Simulation summary

Formula, Space group, Method, Remark, Magnetization M [μB per atom]
WB6O12, "R-3, no. 148", r2SCAN, -, 0.00
rhodium dioxide (RhO2), "I4/m, no. 87", PBEsol, the magnetic order is undecided, 0.00